Simulation summary

r²SCAN run on monoclinic Sc2Ni5B4 in C2/m, (0 0 1) face, nonmagnetic calculation finished: specific surface energy = 1.73 J/m^2
r²SCAN run on monoclinic Cu16Cd7MnSi8S32 in Cm, (1 1 -1) face finished: specific surface energy = 0.60 J/m^2